gas-phase reaction ZnI2 + H2S → ZnI(SH) + HI by PBE0-D3(BJ) (remark: not checked against measurements; the saddle lies below the separated products; the barrier from the reactants' complex may be much higher) -> Δ‡H (one step, 298 K, from separated reactants) 39.7 kJ/mol, activation entropy at 298 K and 1 bar for a single step, relative to separated reactants -121 J/(mol K)
the gas-phase reaction Si5H12 + NH3 → Si(SiH3)3(NH2) + SiH4 by PBE0-D3(BJ) (remark: not checked against measurements; the barrier from the reactants' complex may be much higher) -> Δ‡H (one step, 298 K, from separated reactants) 151.5 kJ/mol, activation entropy at 298 K and 1 bar for a single step, relative to separated reactants -133 J/(mol K)
the gas-phase reaction AsH2(tBu) + NH3 → AsH(tBu)(NH2) + H2 by r2SCAN-D4//PBE0-D3(BJ) (remark: not checked against measurements; the barrier from the reactants' complex may be much higher) -> Δ‡H (one step, 298 K, from separated reactants) 212.5 kJ/mol
gas-phase reaction InCp + HF → InF + CpH by ωB97M-V//PBE0-D3(BJ) (remark: not checked against measurements; the barrier from the reactants' complex may be much higher) -> Δ‡H (one step, 298 K, from separated reactants) 23.8 kJ/mol, activation Gibbs energy ΔG‡ at 298 K and 1 bar for a single step, with separated reactants as the zero of energy 61 kJ/mol, activation Gibbs energy ΔG‡ at 500 K and 1 bar for a single step, with separated reactants as the zero of energy 88 kJ/mol, activation Gibbs energy ΔG‡ at 700 K and 1 bar for a single step, with separated reactants as the zero of energy 115 kJ/mol
gas-phase reaction Al(CH2CHCH2)Cl2 → AlHCl2 + CH2CCH2 by optB88-vdW//PBE0-D3(BJ) (remark: the same calculation in ωB97M-V missed its lab check on main-group barriers; a bond opens before this saddle, over an unknown barrier) -> activation enthalpy of an individual reaction step at 298 K 166.5 kJ/mol
gas-phase insertion WH2Cp2 + SiH2 → WH(SiH3)Cp2 by PBE0-D3(BJ)//ωB97X-D3(BJ) (remark: the same calculation in ωB97M-V missed its lab check on activation energies) -> enthalpy of activation at 298 K (singlet pathway, from separated reactants) -98.0 kJ/mol
gas-phase reaction SiH3(OMe) → SiH4 + HCHO by ωB97M(2)//PBE0-D3(BJ) (remark: not checked against measurements) -> single-step barrier height in enthalpy at 298 K 312.8 kJ/mol
the gas-phase reaction RuO3 → RuO + O2 by CCSD(T)//PBE0-D3(BJ) (remark: the same calculation in ωB97M-V missed its lab check on main-group barriers; the saddle lies below the separated products; the products need a change of spin) -> activation enthalpy of an individual reaction step at 298 K 336.0 kJ/mol
gas-phase reaction GeH3(iBu) → GeH4 + Me2C=CH2 by ωB97M(2)//PBE0-D3(BJ) (remark: not checked against measurements) -> single-step barrier height in enthalpy at 298 K 376.1 kJ/mol
gas-phase reaction GeCl4 + HF → GeFCl3 + HCl by PBE0-D3(BJ) (remark: not checked against measurements; the barrier from the reactants' complex may be much higher) -> Δ‡H (one step, 298 K, from separated reactants) 107.9 kJ/mol, activation entropy at 298 K and 1 bar for a single step, relative to separated reactants -128 J/(mol K)
protonolysis reaction Al(C2H5)3(g) + HCl(g) → Al(C2H5)2Cl(g) + C2H6(g) by CCSD(T)//ωB97X-D3(BJ) (remark: the same calculation in ωB97M-V missed its lab check on activation energies) -> enthalpy of activation at 298 K (singlet pathway, from separated reactants) -4.4 kJ/mol
gas-phase reaction InH2Me → InH + CH4 by ωB97M-V//PBE0-D3(BJ) (remark: not checked against measurements) -> single-step barrier height in enthalpy at 298 K 245.4 kJ/mol, activation Gibbs energy ΔG‡ at 298 K and 1 bar for a single step 245 kJ/mol, activation Gibbs energy ΔG‡ at 500 K and 1 bar for a single step 244 kJ/mol, activation Gibbs energy ΔG‡ at 700 K and 1 bar for a single step 243 kJ/mol